First-principles data

monoclinic zirconium dioxide (No. 14), Hf substituting for Zr next to Al substituting for Zr (HfZr–AlZr), charge 0, spin 1/2, about C1 symmetry, nucleus: Zr with 7 O at 2.05 to 2.32 Å, 2.32 Å from the atom with the most spin; r2SCAN on HSE06 geometries (remark: a lower, rearranged state exists; the isotropic part lacks core polarization; in a test radical the isotropic part was over 25% off the all-electron value); Zr-91 spin-dipolar hyperfine constant A_dip (A∥ = A_iso + 2A_dip) 0.59 MHz